Simulation summary

formula  space group  functional  elastic constant (C24) [GPa]  elastic constant (C25) [GPa]  elastic constant (C26) [GPa]  elastic constant (C34) [GPa]  elastic constant (C35) [GPa]  elastic constant (C36) [GPa]
triclinic Ca$_{13}$Ir$_2$  P$\bar{1}$, No. 2  r2SCAN meta-GGA  -0.6  -1.0  -2.2  0.0  1.5  1.1